A surface O atom (bonded to Si, and to Si of the adsorbate; 0.9 Å below the adsorbate-free surface's top heavy atom) beside reacted SiF4 (split into F3Si (on O) and F (on Si)) on dried a-SiO2 slab with a free OH coverage of 1.4 nm⁻² and strained Si exposed at the surface (adsorbed at a surface density of 0.69 × 10¹⁴ per cm²) was studied in r2SCAN ΔSCF on r2SCAN+rVV10 geometries (remark: its lab check passed, but had no case like this; one small patch, and a learned potential made the glass; the surface is metastable, as it has a lower form; other products may be lower), where its O 1s core ionization energy (relative to the vacuum level of the surface with no adsorbate, calibrated using one experimental peak) equals 538.93 eV, its ΔEB(O 1s) relative to the substrate line equals 0.77 eV, its O 1s core-level shift excluding final-state screening, relative to the same line of the substrate equals 0.49 eV and its final-state contribution to the O 1s core-level shift relative to the substrate peak equals 0.28 eV.
A surface O atom (bonded to H and Hf, and to Hf of the adsorbate; 0.3 Å above the adsorbate-free surface's top heavy atom) beside the adsorbed product of the step O-HfI3* + H2O → O-HfI2(OH)* + HI (earlier: HfI4 binds at O-H and loses I as HI) on hydroxylated m-HfO2(-111) slab with 2.3 singly coordinated and 2.3 bridge-bonded OH groups per nm² of surface (adsorbed at a surface density of 0.76 × 10¹⁴ per cm²) was studied in r2SCAN ΔSCF on r2SCAN+rVV10 geometries (remark: its lab check passed, but had no case like this; the product may have lower forms), where its O 1s core ionization energy (relative to the vacuum level of the surface with no adsorbate, calibrated using one experimental peak) equals 536.75 eV, its ΔEB(O 1s) relative to the substrate line equals 1.55 eV, its O 1s core-level shift excluding final-state screening, relative to the same line of the substrate equals 0.57 eV and its final-state contribution to the O 1s core-level shift relative to the substrate peak equals 0.98 eV.
A surface O atom (bonded to 4 Al; 3.5 Å below the surface's top heavy atom; one of 10 alike) of fluorinated α-Al2O3(1-102), with 8.2 terminal F and 8.2 bridging F per nm² was studied in r2SCAN ΔSCF on r2SCAN+rVV10 geometries (remark: its lab check passed, but had no case like this; the surface is metastable, as it has a lower form), where its O 1s ionization potential (IP, relative to vacuum, aligned to one experimental line) equals 541.02 eV, its ΔEB(O 1s) relative to the substrate line equals -0.14 eV, its O 1s core-level shift excluding final-state screening, relative to the same line of the substrate equals -0.21 eV and its final-state contribution to the O 1s core-level shift relative to the substrate peak equals 0.07 eV.